Formula & Symmetry & System & Method & Remark & Result \\
\hline
hafnon (HfSiO4) & - & Cu_Hf defect, in its lowest form at each charge & DD-r2SCAN & not checked against measurements & relaxation volume for q = -1, E_F at the VBM -2.6 Å^3; relaxation volume for q = -1, E_F at the CBM -6.5 Å^3 \\
amorphous In-Ga-O with In:Ga = 3:1 & - & O atom (bonded to 4 In; 3.12 Å from the defect) at interstitial H (charge +1; as a hydroxyl; nearest metals Ga at 2.3 Å, In at 2.6 Å, In at 2.8 Å, In at 3.0 Å and In at 3.0 Å) & DFT-r2SCAN & not checked against measurements; a learned potential made the glass; without the cell's charged background, about 0.2 eV higher per unit of positive charge; with the core hole its sign may differ & initial-state oxygen 1s core-electron binding energy minus its mean value in the film without defects -0.11 eV; ΔE_B(O 1s, initial state) with respect to the same site in the defect-free cell 0.04 eV \\
an In dangling bond (backed by two P and one O) near the interface of Al2O3 on In-terminated InP(001) & - & 0.3 Å into the InP from interface 2, the lower cation-terminated (001) face of InP against Al2O3 & DFT-HSE06 & one site in one model; one charge is only metastable; this method failed its lab check on Si and SiC; includes rebonding & vertical CTL from q = -1 to q = 0 with respect to the InP VBM 0.39 eV; Franck-Condon shift in the final state of the -1 → 0 charge transition 1.17 eV; ΔQ (0/-1) 19.6 amu^½ Å \\
Y-substituted m-phase HfO2 (P21/c) with an Y cation fraction of 6.25% and a compensating O-vacancy fraction of 1.56% & - & clamped to the polar phase's (001) plane at +1% biaxial strain, in its own lowest orientation, one quasi-random Hf30Y2O63 cell & DFT-r2SCAN & not checked against measurements & minimum pseudocubic lattice parameter 5.096 angstrom; intermediate pseudocubic lattice parameter 5.257 angstrom; longest pseudocubic axis 5.313 angstrom \\
gaseous CoCl2Br & - & name: bromodichlorocobalt & binary-encounter-Bethe (BEB) theory on Hartree-Fock orbitals with an ωB97M-V threshold & not checked against measurements; Hartree-Fock's electronic state may differ from DFT's & total electron-impact ionization cross section at 100 eV 11.6 Å²; total electron-impact ionization cross section at 200 eV 9.19 Å²; total electron-impact ionization cross section at 500 eV 5.47 Å²; total electron-impact ionization cross section at 1000 eV 3.35 Å² \\
added indium atom in amorphous SiOₓ at x = 1.5 & - & charge 0, mean over cells' lowest sites & PBEsol on r2SCAN geometries & not checked against measurements; the glass is a bond-switching model & solution energy with respect to elemental bulk In 1.75 eV; E_sol (ref. free In atom) -0.97 eV \\
In-Ga-Zn oxide (amorphous, 1:2:1 metal atomic ratio) & - & O atom (bonded to 2 In and 1 Ga; 3.03 Å from the defect) at interstitial H (charge +1; as a hydroxyl; nearest metals Ga at 2.5 Å, In at 2.7 Å, Zn at 2.7 Å, In at 2.9 Å and Ga at 2.9 Å) & DFT-r2SCAN & such values missed their lab check; a learned potential made the glass & ¹⁷O quadrupolar coupling constant C_Q 3.68 MHz; η (EFG) 0.22 \\
Si3N4 & - & N primary knock-on atom (PKA), β-Si3N4 structure, off the threefold axes, bonded to 3 Si, 182-atom cell at 0 K, kicked along [-0.5 1 -0.5 -0.02], 62° from pointing at a bonded neighbour, on a line that passes 0.0 Å from the N atom 4.8 Å ahead, one trajectory after a recoil of 29.7 eV & r2SCAN molecular dynamics & - & potential energy relative to the perfect crystal at 25.64 fs 20.70 eV; potential energy relative to the perfect crystal at 39.35 fs 24.37 eV; potential energy relative to the perfect crystal at 60.17 fs 22.80 eV; potential energy relative to the perfect crystal at 86.56 fs 18.28 eV; potential energy relative to the perfect crystal at 131.6 fs 19.14 eV; potential energy relative to the perfect crystal at 196.33 fs 18.32 eV \\
Cl-atom loss on electron ionization of gaseous YCl3(PH3) (products: YCl2(PH3)⁺ + Cl + 2 e⁻) & - & - & CCSD(T)//ωB97X-D3(BJ) & not checked against measurements & thermodynamic energy threshold E_thr at 0 K 11.33 eV \\
sphalerite-structure Al0.83Sc0.17N:Lu (16.7 at.% of cations) & - & stress-free, one quasi-random Al32Sc8Lu8N48 cell & DFT-r2SCAN & not checked against measurements & unit-cell edge length a 4.576 angstrom \\
solid W(iPr-guan)(C3H7N)Cl3 (C3H7N has SMILES CC(C)[N-2]) & - & molecular crystal, space group P-1, 2 formula units per primitive cell, an ordered model of a disordered crystal & PBE0-D4//rev-vdW-DF2 & the same calculation in rev-vdW-DF2 missed its lab check on differences between like compounds & static-lattice sublimation energy 123.6 kJ/mol; enthalpy of sublimation at 298 K, estimated as the static sublimation energy minus 2RT 118.6 kJ/mol; D4 vdW part of the vibrationless sublimation energy 117.4 kJ/mol \\
sinoite (Si2N2O) & - & Al_Si–H_i pair, charge +1, spin 1/2, about C1 symmetry, nucleus: Si with 1 O at 1.61 Å and 3 N at 1.70 to 1.77 Å, 1.77 Å from the atom with the most spin & PBEsol on HSE06 geometries & - & spin-up minus spin-down electron count in the atom's Voronoi cell 0.000 electrons \\
AlI4 adsorbed on the (110) facet of Al3Ta with Al as the terminating layer & - & - & rev-vdW-DF2 & a bond is so stretched that an adsorbate may be little more than its pieces; some starts fell apart, so it may be short-lived & shortest Al–Ta bond length between adsorbate and surface 2.72 angstrom; minimum Al(ads)-Al(surf) bond distance 3.00 angstrom; shortest I–Al bond length between adsorbate and surface 2.86 angstrom; Al–I bond length in the adsorbate 2.63 angstrom \\
[Cu(C6H4N3)(H2O)]⁰(aq) & - & linear, singlet, ligand bound by 1 ring N; ligand, in any protonation state: benzotriazole & ωB97M-V/SMD//B3LYP-D4 with no outer waters & - & net atomic charge of copper from intrinsic atomic orbitals 0.70 e; intrinsic atomic orbital charge on the benzotriazole ligand -0.81 e; q_IAO(H2O ligand) 0.11 e; q_IAO(most positive H) 0.447 e \\
anatase TiO2 & I41/amd & Al_Ti–v_O pair, in its lowest form at each charge & DFT-HSE06 & the supercell may bias an open shell's anisotropy; it may have changed its form; not checked against measurements & (+2/+1) charge transition level above the VBM at -1.5% hydrostatic volume change 0.576 eV; (+2/+1) charge transition level above the VBM at -2% biaxial strain in the (001) plane 0.629 eV \\
gaseous dmamp & - & name: 1-dimethylamino-2-methyl-2-propoxyl radical & binary-encounter-Bethe (BEB) theory on Hartree-Fock orbitals with an ωB97M-V threshold & not checked against measurements & Maxwell-averaged electron ionisation rate coefficient ⟨σv⟩ at T_e = 2 eV 3.8e-16 m³/s; Maxwell-averaged electron ionisation rate coefficient ⟨σv⟩ at T_e = 3 eV 2.9e-15 m³/s; Maxwell-averaged electron ionisation rate coefficient ⟨σv⟩ at T_e = 5 eV 2e-14 m³/s; Maxwell-averaged electron ionisation rate coefficient ⟨σv⟩ at T_e = 10 eV 1.1e-13 m³/s \\
w-GaN:Gd with Gd at 8.33% of cation sites & - & stress-free, one quasi-random Ga44Gd4N48 cell & r2SCAN+rVV10 & not checked against measurements & unit-cell edge length a 3.235 angstrom; c-axis length 5.220 angstrom \\
(001)-oriented TiO2/SnO2 superlattice in the rutile structure & - & 3 and 3 cation planes in turn, stress-free, space group Amm2, the ideal rutile cell's axes a ≤ b & r2SCAN+rVV10 & this method missed its lab check; the cell is polar, so this may be a frozen ferroelectric's response; undoped rutile TiO2 comes out much too soft & frequency of the soft mode polarized along a 71 1/cm; soft phonon frequency for polarization along b 71 1/cm; soft TO mode frequency for E ∥ c 144 1/cm; fractional soft-mode contribution to ε_ion along a 0.47; relative contribution of the soft mode to the lattice dielectric constant along b 0.47; soft-mode fraction of the ionic dielectric tensor component ε_ion,cc 0.11 \\
Br⁺ fragment ion production via e⁻ + SiHFBr → SiHF + Br⁺ + 2e⁻ in the gas phase & - & - & ωB97M-V//ωB97X-D3(BJ) & not checked against measurements & thermodynamic energy threshold E_thr at 0 K 14.19 eV \\
gaseous VO(OiPr)2 & - & name: diisopropoxooxovanadium & ωB97M-V without VV10//ωB97X-D3(BJ) & - & permanent dipole moment (PDM) 0.86 D \\
neutral Ne atom interacting with a neutral Se atom in vacuum & - & lowest electronic state found, head-on collision, by centre-of-mass energy & scalar-relativistic r2SCAN & not checked against measurements & r_min(E = 1000 eV) 0.4399 angstrom; r_min(E = 3000 eV) 0.2888 angstrom \\
tetragonal IrO2 & P42/mnm & one F atom captured by the Ir monovacancy, F next to 2 Ir and 1 O, host O displaced off the lattice sites, including the vacancy's formation, F taken from HF with release of H2, removed Ir referred to the pure element & RPBE on rescaled r2SCAN geometries & not checked against measurements & solution energy without ZPE correction 6.10 eV; solution energy E_sol with r²SCAN ZPE 6.06 eV \\
wurtzite AlN & - & Co_Al defect, charge -1, 3 unpaired electrons, no free-carrier scattering, 1e20 defects/cm³, averaged over directions & HSE06 (partly with r2SCAN force constants) + T-matrix and Boltzmann transport & the same calculation in r2SCAN missed its lab check on dopants that give free carriers; the defect's scattering is probably a little low; leaves out scattering by the defect's spin or reorientation & relative lowering of the 300 K lattice thermal conductivity 50 %; additional thermal resistivity at 300 K 2.9 m K/kW \\
Fe interstitial impurity inside a free-standing trigonal-prismatic (2H) MoSe2 monolayer & - & - & DFT-HSE06 & the same atoms are lower as another defect; such sites, shapes and spins missed their lab check & Q_B(Fe) at q = 0 0.41 e; nearest-neighbor distance of the Fe atom (to Mo) in the -1 charge state 2.20 angstrom; Q_B(Fe) at q = -1 0.41 e \\
orthorhombic (Pca2_1) Hf0.5Zr0.5O2(001) ferroelectric capacitor with N-terminated WN(0001) electrodes at zero bias & - & 8 cation planes thick, ordered alloy, NiAs-type WN strained to fit the film, abrupt single-domain model, polarization counted from cubic fluorite, at the interface that the polarization points away from & r2SCAN+rVV10 & not checked against measurements; the electrode is strained by up to 7.2%; the relaxation didn't fully converge; an electrode reconstructed & Hf(film)–W(electrode) contacts per unit interface area 7.6 per nm²; shortest Hf(film)–W(electrode) distance 3.91 angstrom; average length of interfacial contacts between Hf atoms of the film and W atoms of the electrode 3.92 angstrom \\
diamond cubic Si & Fd-3m & C_Si–F_i pair, charge -1, Cs but nearly C2v symmetry, local vibrational mode: the highest of 3 & RPBE at r2SCAN's lattice & - & harmonic vibrational frequency (64-site supercell, single k-point) 638 1/cm \\
In-Ga-Zn oxide (amorphous, 2:1:1 metal atomic ratio) & - & H atom (of a hydroxyl; nearest O at 0.978 and 2.18 Å; its O has Zn at 2.06 Å (which has 4 O), In at 2.23 Å (5 O), In at 2.42 Å (6 O)) at interstitial H (charge +1; as a hydroxyl; nearest metals Zn at 2.5 Å, In at 2.7 Å, In at 2.8 Å, In at 3.2 Å and In at 3.2 Å) & HSE06 on r2SCAN geometries & such values missed their lab check, which had only other elements; a learned potential made the glass & C_Q (e²qQ/h) of ²H 0.260 MHz; η (EFG) 0.04 \\
neutral Cl atom interacting with a neutral Hf atom in vacuum & - & lowest electronic state found, classical scattering by the repulsive part of the potential, by centre-of-mass energy & scalar-relativistic MP2 & not checked against measurements & diffusion cross-section Q⁽¹⁾ at E = 100 eV 4.11 Å²; diffusion cross-section Q⁽¹⁾ at E = 300 eV 2.53 Å²; diffusion cross-section Q⁽¹⁾ at E = 1000 eV 1.34 Å²; diffusion cross-section Q⁽¹⁾ at E = 3000 eV 0.692 Å² \\
neutral Ir atom interacting with a neutral Hg atom in vacuum & - & lowest electronic state found, relative to the separate atoms & scalar-relativistic r2SCAN & not checked against measurements; lacks spin-orbit coupling, which matters here & interaction energy ΔE_int at 2 Å 3.386 eV; interaction energy ΔE_int at 2.2 Å 0.566 eV; interaction energy ΔE_int at 2.4 Å -0.540 eV; interaction energy ΔE_int at 2.6 Å -0.805 eV \\
N/Ti-terminated TiN(100) with adsorbed Ti(NH2)F4 & - & - & rev-vdW-DF2 & - & N–H bond length in the adsorbate 1.02 angstrom \\
W on Ru's site in amorphous Ru50Ta50 & - & mean over sites & RPBE on r2SCAN geometries & not checked against measurements; a learned potential made the glass; some hops don't start from their lowest state; only 2 sites gave a value; sites were chosen for an easy hop of the host's atom & E_bind to an adjacent Ru vacancy (> 0 for attraction) -0.21 eV; vacancy-mediated migration barrier into an adjacent Ru vacancy 0.48 eV \\
gaseous Co(SiCl3)(CO) & - & name: carbonyl(trichlorosilyl)cobalt & r2SCAN-D4//ωB97X-D3(BJ) & not checked against measurements & vertical ionisation energy (VIE) 9.02 eV; AIE (cation rearranges) 7.30 eV; EA (vertical) 1.91 eV; adiabatic electron affinity E_ea 2.40 eV; vertical detachment energy of the anion 2.61 eV \\